neutral Ta atom interacting with a neutral Au atom in vacuum, lowest-energy state found, separate α and β spatial orbitals by scalar-relativistic r2SCAN => N↑ − N↓ at 1 Å separation 4, N↑ − N↓ at 1.1 Å separation 4, N↑ − N↓ at 1.2 Å separation 4, N↑ − N↓ at 1.3 Å separation 4, N↑ − N↓ at 1.4 Å separation 4, N↑ − N↓ at 1.5 Å separation 4
substitutional H on an O site in amorphous gallium zinc oxide (Ga/Zn = 1/5), averaged over sites by HISS (remark: a learned potential made the glass; not checked against measurements) => lowest elementary-step barrier for H leaving a metal to become a hydroxyl, charge +1 1.62 eV, lowest saddle-point energy relative to the initial site for one H hop between metals, q = +1 1.64 eV
hydrogenated amorphous carbon (a-C:H) with 36% H (modelled as C96H54), reaction C=C + H2O → C(OH)-CH of one molecule with one C=C bond, at one 1.34 Å bond picked for a low transition state, with the attacked C bonded to 3 C, and the double bond's other C to 1 H and 2 C at angles of 116° and 128° to the bond, with the molecule beside it, before it reacts by r2SCAN+rVV10 (remark: the glass is a bond-switching model) => Bader charge on the attacked C atom 0.04 e, Bader charge of the double bond's other C -0.18 e, atoms-in-molecules (AIM) net charge of the molecule's oxygen -1.26 e, q_Bader(transferred H) 0.61 e
the aqueous cleavage of the Ge-Si bond of GeH(GeH3)(SiH3)-SiH3 (a cluster model of SiGe) by water, 3 further explicit waters, in pure water, direct path with no adduct by LC-ωPBE-D3(BJ)/SMD//B3LYP-D4 (remark: this method missed its lab check; the change with temperature is unreliable; ωB97M-V's barriers for Ge and SiGe are far above those from measured etch rates) => log10(k_Eyring/s⁻¹) per bond at 80 °C in pure water -19.2, log10(k_Eyring/s⁻¹) per bond at 160 °C in pure water -14.6
initially bare TiN(100), then modified (N replaced by 3 Cl: 1.4 per nm²), recoil ejection of Cl from the surface, kick along the outward normal to the Cl atom, which has 4 Cl-Ti bonds to the surface and lies 0.95 Å below the highest atom, 0.71 nm² cell at 0 K by r2SCAN meta-GGA => mean length of its Cl-Ti bonds to the surface (before the kick) 2.72 Å, initial Bader charge of the Cl recoil atom -0.76 e, pre-recoil average Bader net charge of the titanium atoms bonded to it 1.68 e
cubic cadmium telluride (CdTe) (#216), under [100] uniaxial tensile stress by r2SCAN meta-GGA => elastic modulus E in the small-strain limit 23.8 GPa
H interstitial near the amorphous HfO2/amorphous InGaZnO4 interface, 1.0 Å from interface 1 in a-InGaZnO4, bonded to 1 O for q = +1 and to 1 In + 1 Zn for q = -1 by HSE06 hybrid DFT (remark: one site in one model) => total spin moment in charge state -1 0.00 μB, shortest interatomic distance from the H atom to a bonded neighbour, Zn, charge state -1 1.718 Å, Q(H) from IAO analysis, charge state -1 -0.34 e
gaseous CuCl(py)⁺, doublet, cation of: chloro(pyridine)copper by ωB97X-D3(BJ) => Hirshfeld atomic charge of Cu 0.66 e, Hirshfeld atomic charge of Cl -0.08 e, Hirshfeld charge on the pyridine ligand 0.42 e, Hirshfeld spin population ρ_spin(Cu) 0.52, Hirshfeld spin population ρ_spin(Cl) 0.43, Hirshfeld spin population on the pyridine ligand 0.04
β-silicon nitride, defect pair of magnesium on the silicon site and a missing nitrogen atom, charge +1, Cs symmetry, local vibrational mode: the 2nd highest of 2, mostly of atoms other than the defect's Mg by r2SCAN meta-GGA (remark: may lie within the host's longitudinal optical band) => harm. freq. 1186 cm-1
gaseous RuHCl, name: chlorohydridoruthenium by ωB97M-V//ωB97X-D3(BJ) (remark: a ground state's spin is unsure) => cation relaxation energy (E_relaxed − E_neutral geometry) -1.54 eV, ΔE for anion relaxation from the neutral equilibrium structure -0.12 eV
gaseous tris(tert-butoxy)(hydroxy)silane (Si(OH)(OtBu)3), C atom (bonded to O and 3 C; one of 3 alike), free gas-phase molecule by RPBE ΔSCF on r2SCAN+rVV10 geometries => C 1s core ionization energy (vacuum-level reference, calibrated using one measured peak) 291.90 eV, C 1s BE shift from C with 4 bonded H neighbors in CH4 vapor 1.06 eV
3C-silicon carbide (#216), platinum on the silicon site by r2SCAN with HSE06 band edges => max. stable charge state q 2 e, lowest thermodynamically stable charge state -1 e
phosphorus replacing one silicon atom 0.5 Å beneath the C54-phase TiSi2(131) surface terminated by silicon and titanium, unit cell with a < b < c by BEEF-vdW on rescaled rev-vdW-DF2 geometries (remark: the same calculation in rev-vdW-DF2 missed its lab check on pure metals) => ΔE for host + PH3(g) → host with P in place of one Si + 3/2 H2(g) + Si(s) -0.73 eV, ΔE_seg (this site minus the equivalent site at 4.6 Å depth) -0.17 eV
gaseous SiMe2(nBu), name: butyldimethylsilicon by ωB97X-D3(BJ) => shortest central atom–ligand distance d(Si–C) 1.881 Å, longest centre–ligand distance r_max(Si–C) 1.889 Å, smallest ∠(C–Si–C) 109 degrees, largest C–Si–C bond angle 110 degrees
gaseous RhF4⁺, cation of: rhodium tetrafluoride by ωB97M-V//ωB97X-D3(BJ) (remark: a ground state's spin is unsure) => ground state multiplicity M 1
the reaction AlHF2* → AlHF* + F* on Al-terminated RuAl(100) by r2SCAN+rVV10//rev-vdW-DF2 (remark: this method puts whole depositions too far uphill) => reaction energy with each species adsorbed separately 0.82 eV
a 6-atom Mn cluster on monolayer WSe2, lowest form found, unreacted with the surface by rev-vdW-DF2 (remark: the same calculation in r2SCAN+rVV10 missed its lab check; the program warned about an electronic state) => energy cost of splitting off one atom as an isolated adatom 1.27 eV
SiH2CH2CHCH2(a) → SiHCH2CHCH2(a) + H(a) on NiSi(111)-Ni/Si by harmonic transition-state theory on RPBE//rev-vdW-DF2 (remark: the barrier may be too low, as DFT didn't follow the whole path) => log10 k_fwd (s⁻¹) at 200 °C 8.4, log10 k_fwd (s⁻¹) at 300 °C 9.1, log10 k_fwd (s⁻¹) at 400 °C 9.7
adsorbed CH3CHCHC(CH3)O on Al/Ni-terminated NiAl(110) by detailed balance with unit sticking on r2SCAN+rVV10//rev-vdW-DF2 (remark: the same calculation in rev-vdW-DF2 missed its lab check on binding energies) => log10 of the desorption rate constant in s⁻¹ at 200 °C 2.9, log10 of the desorption rate constant in s⁻¹ at 300 °C 5.8, log10 of the desorption rate constant in s⁻¹ at 400 °C 7.8
Mo(110) with 3.6 F per nm² on its terrace, etch step *MoOF3 + *F → MoOF4(g) (the Mo is an adatom, and takes F from the terrace), 1.12 nm² cell by r2SCAN+rVV10 (remark: other bonds change too; the saddle may be that of another motion) => interatomic Mo-F distance in the activated complex (bond made by the reaction) 1.88 Å, Mo-F distance at the transition state, a bond that the reaction breaks, shorter of two 3.63 Å, Mo-F interatomic distance at the saddle point, longer of two bonds the reaction breaks 4.99 Å, lower bound on the magnitude of the transition-state imaginary frequency 35 cm-1
Ge(111), with one H on each top Ge atom, reaction Ge-H* + HfCl4 → Ge-HfCl3* + HCl (ligand exchange on a hydrogen-ended surface), 1.25 nm² surface cell by ωB97M-V//r2SCAN+rVV10 (remark: not checked against measurements) => activation barrier relative to the adsorbed state 1.96 eV, ΔE‡ measured from the infinitely separated reactants 1.47 eV, reverse barrier from the adsorbed products 0.41 eV, overall kinetic barrier for reaction and desorption (largest cumulative climb between any state and a later one) 1.96 eV
amorphous indium gallium zinc oxide with an atomic ratio of In:Ga:Zn = 2:1:2, O atom (bonded to 3 In; 3.59 Å from the defect) at an O vacancy holding one H (charge +1; as H on metal; the missing O was bonded to 1 In, 1 Ga and 1 Zn; nearest metals Ga at 1.6 Å, Zn at 2.0 Å, In at 2.4 Å, Zn at 3.5 Å and Zn at 3.7 Å) by HSE06 on r2SCAN geometries (remark: such values missed their lab check; a learned potential made the glass) => nuclear quadrupole coupling constant C_Q of ¹⁷O 3.51 MHz
gas-phase dissociation InCl3(OMe2)⁻ → InCl2(OMe2)⁻ + Cl by ωB97M-V//ωB97X-D3(BJ) (remark: not checked against measurements) => E_diss at 0 K 2.68 eV
the gas-phase dissociative ionization e⁻ + AsH2Br → AsH2 + Br⁺ + 2 e⁻ by r2SCAN-D4//ωB97X-D3(BJ) (remark: not checked against measurements) => Eth (thermochemical, 0 K) 14.44 eV